DFT (r2SCAN) run on Co3Ga (P63/mmc) finished: formation energy = -0.01 eV/atom
DFT (r2SCAN) run on VCu (P4/mmm) finished: formation energy = 0.16 eV/atom